{"formula": "BaSiGe", "sg": "P2/m, No. 10", "case": "superlattice with 1/1 periodicity", "xc": "MS2", "remark": "doubtful: it includes the strain energy of another functional's geometry", "enthalpy of formation [eV/atom]": -0.43}
{"formula": "ZrMnZn3Hg", "sg": "R3m, No. 160", "xc": "SevenNet-l3i5 (machine-learned potential)", "enthalpy of formation [eV/atom]": -0.03}
{"formula": "V2IrRh", "sg": "Cmmm, No. 65", "case": "superlattice with 1/1 periodicity", "xc": "rev-vdW-DF2", "remark": "doubtful: it includes the strain energy of another functional's geometry", "enthalpy of formation [eV/atom]": -0.47}
{"formula": "LuScSe4", "sg": "P4/nmm, No. 129", "case": "superlattice with 2/2 periodicity", "xc": "PET-OMat-S (machine-learned potential)", "enthalpy of formation [eV/atom]": -1.36}